SiH2Cl2 on Mo(111) by detailed balance with unit sticking on optB88-vdW//rev-vdW-DF2 (remark: the same calculation in rev-vdW-DF2 missed its lab check on binding energies; some starts fell apart, so it may be short-lived) => log10 of the desorption rate constant in s⁻¹ (200 °C) -4.3, log10 of the desorption rate constant in s⁻¹ (300 °C) -0.7, log10 of the desorption rate constant in s⁻¹ (400 °C) 1.8
cyclic surface species [C(C(CH3)2)CHCHC(CH2)CHCH] on Ru(0001) by detailed balance with unit sticking on r2SCAN+rVV10//rev-vdW-DF2 (remark: the same calculation in rev-vdW-DF2 missed its lab check on binding energies) => log10 of the desorption rate constant in s⁻¹ (200 °C) -34.5, log10 of the desorption rate constant in s⁻¹ (300 °C) -24.9, log10 of the desorption rate constant in s⁻¹ (400 °C) -18.2
SiI3N(CH3)2(ads) on Si-terminated TiSi2(111), C54 phase by detailed balance with unit sticking on optB88-vdW//rev-vdW-DF2 (remark: the same calculation in rev-vdW-DF2 missed its lab check on binding energies) => log10 of the desorption rate constant in s⁻¹ (200 °C) 8.5, log10 of the desorption rate constant in s⁻¹ (300 °C) 10.2, log10 of the desorption rate constant in s⁻¹ (400 °C) 11.3
CH3C(O)NCH2 on Rh(111) by detailed balance with unit sticking on rev-vdW-DF2 (remark: this method missed its lab check on binding energies) => log10 of the desorption rate constant in s⁻¹ (200 °C) -6.4, log10 of the desorption rate constant in s⁻¹ (300 °C) -2.0, log10 of the desorption rate constant in s⁻¹ (400 °C) 1.1